LAK gives Mo3Al3Si2Ge (C2) (remark: doubtful: it includes the strain energy of another functional's geometry) a MoAlGe–MoAlSi mixing energy (P3212 endmembers as reference) of 3.349 meV per atom.